bismuth pentafluoride (Cmc21)
functional: HSE06+D3
formation enthalpy: -1.68 eV atom⁻¹

KY2Au4 (I4/mmm)
functional: r2SCAN
formation enthalpy: -0.73 eV atom⁻¹

Pr4O5 (I4/m)
functional: r2SCAN
formation enthalpy: -3.09 eV atom⁻¹

Bi2(SO4)2(S2O3) (Cc)
functional: r2SCAN
formation enthalpy: -1.32 eV atom⁻¹

Ti2FeCo3Si2 (Pn-3m)
functional: r2SCAN
formation enthalpy: -0.62 eV atom⁻¹

KSbO2 (C2/c)
functional: r2SCAN
formation enthalpy: -1.65 eV atom⁻¹

Ba2ZnNiO5 (P-6m2)
functional: r²SCAN+U
formation enthalpy: -1.99 eV atom⁻¹

Zn7Al22O40 (C2)
functional: r2SCAN
formation enthalpy: -2.99 eV atom⁻¹

Pb2YSbO6 (R3)
functional: HSEsol
formation enthalpy: -1.94 eV atom⁻¹

HfSnS3 (P21/m)
functional: HSE06+D3
formation enthalpy: -1.24 eV atom⁻¹

K2PdSi5S12 (C2/m)
functional: r2SCAN
formation enthalpy: -0.87 eV atom⁻¹

ZrNb2S6 (P63/mcm)
functional: r²SCAN+rVV10
formation enthalpy: -1.31 eV atom⁻¹

Ni2Ge2Se3S (Fmm2)
functional: r2SCAN
formation enthalpy: -0.14 eV atom⁻¹

Mn2Ru3Si (Immm)
functional: r2SCAN
formation enthalpy: -0.41 eV atom⁻¹

thorium pyrophosphate (Cmcm)
functional: r2SCAN
formation enthalpy: -2.97 eV atom⁻¹

BiMg2VO6 (Cmcm)
functional: r²SCAN+rVV10
formation enthalpy: -2.52 eV atom⁻¹

CsLa5Ni12Ge12 (P2/c)
functional: r2SCAN
formation enthalpy: -0.61 eV atom⁻¹

HfCu4Si2 (P42/mnm)
functional: r2SCAN
formation enthalpy: -0.33 eV atom⁻¹

Sc7B2N5H2 (R3m)
functional: r2SCAN
formation enthalpy: -1.66 eV atom⁻¹

LaInBiN (R3m)
functional: HSE06
formation enthalpy: -0.68 eV atom⁻¹

anilite (Cu7S4)
functional: r2SCAN
formation enthalpy: -0.24 eV atom⁻¹

ScInSi2Se6 (R3)
functional: r²SCAN+rVV10
formation enthalpy: -0.91 eV atom⁻¹

Sn2GeWSe5 (Pc)
functional: HSE06+D3
formation enthalpy: -0.45 eV atom⁻¹

LuTiO3 (Cc)
functional: r2SCAN
formation enthalpy: -3.52 eV atom⁻¹

TiTaB2 (Amm2)
functional: r2SCAN
formation enthalpy: -0.92 eV atom⁻¹

La2Pa (I4/mmm)
functional: r²SCAN+rVV10
formation enthalpy: 0.14 eV atom⁻¹

Ga8O11F2 (C2/m)
functional: r²SCAN+rVV10
formation enthalpy: -2.18 eV atom⁻¹

Pt5Al (P-62m)
functional: r2SCAN
formation enthalpy: -0.40 eV atom⁻¹

lanthanum gallogermanate (P321)
functional: r2SCAN
formation enthalpy: -2.63 eV atom⁻¹

Ca3(BO3)P (P63/mmc)
functional: r2SCAN
formation enthalpy: -2.60 eV atom⁻¹

KCa2Y2ZrSb2Te2Br (P4/nmm)
functional: LDA
formation enthalpy: -1.38 eV atom⁻¹

Y2TeO6 (P321)
functional: r2SCAN
formation enthalpy: -2.78 eV atom⁻¹